r²SCAN+rVV10 shifted to the HSE06 gap gives Cs2CeS2Br2 (I4/mmm, No. 139) a refractive index perpendicular to the c axis at 589 nm of 2.28 and a n (E ∥ c, λ = 589 nm) of 2.00. r²SCAN shifted to the HSE06 gap predicts that Sr6Ga2RuO12 (C2/m) has a refractive index at 589 nm in a direction 40° from the a axis of 2.01, a refractive index n for 589 nm light polarised normal to (001) of 2.15 and a 589 nm refractive index along an indicatrix axis inclined at 39° to b of 2.76. r²SCAN shifted to the HSE06 gap predicts that Rb2NaRh3F12 (R-3m, No. 166) has a refractive index perpendicular to the c axis at 589 nm of 1.71 and a n (E ∥ c, λ = 589 nm) of 1.63. r²SCAN shifted to the HSE06 gap predicts that BiAlCrO6 (P4_2nm, No. 102) has a refractive index perpendicular to the c axis at 589 nm of 2.65 and a n (E ∥ c, λ = 589 nm) of 2.78.